Computed values

At the SevenNet-l3i5 (machine-learned potential) level, Ba$_{2}$O$_{8}$I$_{3}$Br (C2, no. 5) (remark: doubtful: the cell and its end members may not have kept one structure) shows an enthalpy of mixing ΔH$_{mix}$ from the Ccce end members BaO$_{4}$Br$_{2}$ and BaO$_{4}$I$_{2}$ of -6.497 meV atom⁻¹.
According to SOGGA, BaO4IBr (Aea2) (remark: doubtful: it includes the strain energy of another functional's geometry) has an enthalpy of mixing ΔH$_{mix}$ from the Ccce end members BaO$_{4}$Br$_{2}$ and BaO$_{4}$I$_{2}$ of 1.571 meV atom⁻¹.